MoW2Mn6Pt3 in C2/m by DFT (r2SCAN) (remark: doubtful: it includes the strain energy of another functional's geometry) → ΔHf -0.1 eV/atom
Hg2Zn2Se3Te in C2 by DFT-PBEsol → average of the 4 shortest interatomic distances from the Hg site 2.694 Å
Ba2LiO3 in Immm by DFT-PBEsol → V/N 17 Å^3/atom
Be6S5O in P31m, -0.8% biaxial strain in the (0001) plane by PBEsol+D3(BJ) (remark: without LO-TO splitting) → highest phonon wavenumber at q = 0 (without LO–TO splitting) 710 cm^-1